DFT results

DFT-LDA run on In5GaAs5P (space group Pm) finished: mean nearest-neighbour (NN) distance of phosphorus for a coordination number of 4 = 2.499 angstrom, mean nearest-neighbour (NN) distance of arsenic for a coordination number of 4 = 2.584 angstrom
DFT (PBEsol) run on ordered Au2PbP1.5Sb0.5 (space group Cm) finished: mean nearest-neighbour (NN) distance of phosphorus for a coordination number of 4 = 2.316 angstrom
r2SCAN meta-GGA run on In2Ga4As5P (space group Cm) finished: mean nearest-neighbour (NN) distance of phosphorus for a coordination number of 4 = 2.440 angstrom, mean nearest-neighbour (NN) distance of arsenic for a coordination number of 4 = 2.517 angstrom
DFT (PBE) run on Ga4AlP3Sb2 (space group Cm) finished: mean nearest-neighbour (NN) distance of phosphorus for a coordination number of 4 = 2.421 angstrom
r2SCAN meta-GGA run on ordered InP0.25As0.75 (space group Cm) finished: mean nearest-neighbour (NN) distance of phosphorus for a coordination number of 4 = 2.575 angstrom